Simulation summary

crystal & symmetry & case & functional & remark & result & lab value \\
\hline
ZrMoMgC & P6_3mc & - & PET-OMat-S (machine-learned potential) & - & single-crystal elastic constant C44 44.14 GPa; highest Gamma-point phonon wavenumber of the calculated cell 595.0 cm⁻¹; Voigt-Reuss-Hill Poisson ratio ν_VRH 0.270; vL (polycrystal) 5.379 km s⁻¹; S-wave velocity of the polycrystalline material 3.020 km s⁻¹; Debye temperature from elastic constants 393.6 K & - \\
CsSrSb & P4/nmm & - & GGA-PBEsol & - & single-crystal elastic constant C44 4.49 GPa; Voigt-Reuss-Hill Poisson ratio ν_VRH 0.300; vL (polycrystal) 2.520 km s⁻¹; S-wave velocity of the polycrystalline material 1.347 km s⁻¹; Debye temperature from elastic constants 124.9 K & - \\
BaCrNiAs2 & I-4m2 & - & SevenNet-0 (machine-learned potential) & doubtful: it relaxed to a cell whose proportions differ from the given one's by over 8% & single-crystal elastic constant C44 23.88 GPa; Voigt-Reuss-Hill Poisson ratio ν_VRH 0.346; vL (polycrystal) 3.768 km s⁻¹; S-wave velocity of the polycrystalline material 1.828 km s⁻¹; Debye temperature from elastic constants 221.2 K & - \\
NiMoAs2 & P6_3/mmc & - & MACE-MPA-0 (machine-learned potential) & - & single-crystal elastic constant C44 104.4 GPa; highest Gamma-point phonon wavenumber of the calculated cell 238.3 cm⁻¹; Voigt-Reuss-Hill Poisson ratio ν_VRH 0.303; vL (polycrystal) 5.778 km s⁻¹; S-wave velocity of the polycrystalline material 3.071 km s⁻¹; Debye temperature from elastic constants 409.9 K & - \\
ordered K0.5Na0.5CuTe0.5Se0.5 & P-3m1 & 2 + 2 superlattice & GGA-PBEsol & - & single-crystal elastic constant C44 14.16 GPa; Voigt-Reuss-Hill Poisson ratio ν_VRH 0.263; vL (polycrystal) 3.769 km s⁻¹; S-wave velocity of the polycrystalline material 2.138 km s⁻¹; Debye temperature from elastic constants 246.4 K & - \\
TiTaBi & P4/nmm & - & SevenNet-0 (machine-learned potential) & - & single-crystal elastic constant C44 44.56 GPa; highest Gamma-point phonon wavenumber of the calculated cell 179.9 cm⁻¹; Voigt-Reuss-Hill Poisson ratio ν_VRH 0.348; vL (polycrystal) 3.634 km s⁻¹; S-wave velocity of the polycrystalline material 1.755 km s⁻¹; Debye temperature from elastic constants 216.2 K & - \\
MgYCuAs2 & P3m1 & - & r²SCAN & - & single-crystal elastic constant C44 41.01 GPa; S-wave velocity of the polycrystalline material 2.905 km s⁻¹; Debye temperature from elastic constants 350.2 K & - \\
wurtzite AlN & P63mc & - & GGA-PBEsol & - & single-crystal elastic constant C44 111.7 GPa; Voigt-Reuss-Hill Poisson ratio ν_VRH 0.253; theoretical Vickers hardness (Hv, empirical model) 18.09 GPa; vL (polycrystal) 10.55 km s⁻¹; S-wave velocity of the polycrystalline material 6.069 km s⁻¹; Debye temperature from elastic constants 917.4 K & C44 125 GPa, Poisson's ratio 0.25 (hexagonal, ceramic), Knoop hardness 1200 kgf/mm², or 11.77 GPa (wurtzite, 300 K), longitudinal speed of sound 10.72 km/s (ceramic, hot pressed, 2 um grains, 1% voids), transverse speed of sound 6333 m/s (wurtzite), Debye temperature 962 K (wurtzite, for T < 300 K) \\
CrWNi6 & P4/mmm & 1 + 1 superlattice & PET-OMat-S (machine-learned potential) & - & single-crystal elastic constant C44 135.4 GPa; Voigt-Reuss-Hill Poisson ratio ν_VRH 0.316; vL (polycrystal) 5.559 km s⁻¹; S-wave velocity of the polycrystalline material 2.885 km s⁻¹; Debye temperature from elastic constants 425.1 K & - \\
Ru2CuAl2 & I4mm & - & PET-OMat-S (machine-learned potential) & - & single-crystal elastic constant C44 108.9 GPa; Voigt-Reuss-Hill Poisson ratio ν_VRH 0.309; vL (polycrystal) 5.927 km s⁻¹; S-wave velocity of the polycrystalline material 3.117 km s⁻¹; Debye temperature from elastic constants 437.4 K & - \\
SrLiP & P-6m2 & - & HSE & - & single-crystal elastic constant C44 20.99 GPa; Voigt-Reuss-Hill Poisson ratio ν_VRH 0.214; vL (polycrystal) 5.336 km s⁻¹; S-wave velocity of the polycrystalline material 3.219 km s⁻¹; Debye temperature from elastic constants 376.2 K & - \\
CuAu-ordered CuInS2 & P-4m2 & - & PET-MAD-S 1.6 (machine-learned potential) & - & single-crystal elastic constant C44 33.46 GPa; Voigt-Reuss-Hill Poisson ratio ν_VRH 0.350; vL (polycrystal) 4.644 km s⁻¹; S-wave velocity of the polycrystalline material 2.230 km s⁻¹; Debye temperature from elastic constants 269.7 K & CuInS2 (I-42d): Debye temperature 273 K (T -> 0 K) \\